DFT results

crystal, space group, system, method, result
Al₆Ga₄TaZr, #121, -, optB88-vdW, volume 18 Å³ per atom
AsB₄PSb₂, #121, (001)-plane biaxial strain: -1.5%, DFT (r2SCAN), strain normal to the (001) plane 0.751 %
K₂S₄SnTh, #10, -, hybrid DFT (HSE06), computed band gap 2.0 eV
IrTiW₂, #131, -, DFT (PBEsol), volume 15 Å³ per atom